First-principles data

crystal & space group & theory & interband contribution to ε_2 at 0.5 eV & interband contribution to ε_2 at 0.75 eV & interband contribution to ε_2 at 1 eV & interband contribution to ε_2 at 1.25 eV & interband contribution to ε_2 at 1.5 eV & interband contribution to ε_2 at 2 eV \\
\hline
Nb5VRu2 & No. 139 & r2SCAN meta-GGA & 90 & 65 & 47 & 42 & 48 & 40 \\
La3Au2 & P4/mbm & r2SCAN meta-GGA & 105 & 77 & 51 & 34 & 23 & 14 \\